First-principles data

## tungsten dinitride in P6₄22
r²SCAN results
static ε_r: 21.9

## ScHfN2 in R-3m
GGA-PBEsol results
mean density of states in a window of roughly ±0.2 eV centred on E_F: 0.224 states/eV per atom
mean magnitude of the group velocity on the Fermi surface: 8.712 10⁵ m/s
Hill shear modulus: 184.8 GPa
Hill Young's modulus E_H: 443.0 GPa
elastic modulus C11: 490.7 GPa
elastic modulus C12: 116.8 GPa

## SrCu2O2 in I41/amd
AM05 results
volume per atom: 14.4 Å^3/atom

## Cs₂Ga₂As₂O in C2/m
GGA-PBEsol results
remark: doubtful
average high-frequency dielectric constant: 7.299
directionally averaged long-wavelength refractive index: 2.702